We ran rev-vdW-DF2 on the decomposition of SiHCl3* to SiHCl2* + Cl* over Co/Si-terminated CoSi(100) in the presence of coadsorbed CH2CHCH2 (3.4 nm⁻²) (1.17 nm² cell) (remark: the barrier may be too high, as the path starts above the reactants' lowest state; the layer rearranges into a higher form than its reference, and a lower one may exist; the barrier may be too low, as DFT didn't follow the whole path) and found that its Si-Cl distance in the transition state (breaking bond) is 3.02 Å, its magnitude of the transition state's imaginary frequency (rigid slab) is 3 cm-1, its net Bader charge on the adsorbate in the transition state is -0.74 e and its zero-point correction to the forward barrier is 0.00 eV.